{"formula": "orthorhombic Nd2TiO2Se3", "sg": "Cmcm, orthorhombic", "xc": "DFT-r2SCAN", "remark": "4f moments left out", "magnetization M [μB per atom]": 0.0}
{"formula": "rhombohedral Ca6As", "sg": "R-3m, rhombohedral", "xc": "DFT-r2SCAN", "magnetization M [μB per atom]": 0.1}
{"formula": "monoclinic Li2ZrO3", "sg": "C2/c", "xc": "r2SCAN+rVV10", "magnetization M [μB per atom]": 0.0}
{"formula": "K4SrSi3O9", "sg": "Ama2", "xc": "DFT-r2SCAN", "magnetization M [μB per atom]": 0.0}
{"formula": "tetragonal Na2Sr2Hg", "sg": "I4/mmm, tetragonal", "xc": "DFT-PBEsol", "magnetization M [μB per atom]": 0.0}
{"formula": "LiZrRuSn", "sg": "F-43m", "xc": "DFT-r2SCAN", "magnetization M [μB per atom]": 0.0}
{"formula": "Cs2Pt2Bi2I", "sg": "I4/mmm", "xc": "r2SCAN+rVV10", "magnetization M [μB per atom]": 0.0}
{"formula": "orthorhombic NaSiPS", "sg": "I2_12_12_1, orthorhombic", "xc": "DFT-r2SCAN", "magnetization M [μB per atom]": 0.0}
{"formula": "trigonal SrZn2N2", "sg": "P-3m1, trigonal", "xc": "DFT-HSE06", "magnetization M [μB per atom]": 0.0}
{"formula": "filled skutterudite LaOs4P12", "sg": "Im-3", "xc": "DFT-r2SCAN", "magnetization M [μB per atom]": 0.0}
{"formula": "BaPt4Ge12", "sg": "Im-3", "xc": "DFT-r2SCAN", "magnetization M [μB per atom]": 0.0}
{"formula": "CsKTlAsS3", "sg": "P1", "xc": "r2SCAN+rVV10", "magnetization M [μB per atom]": 0.0}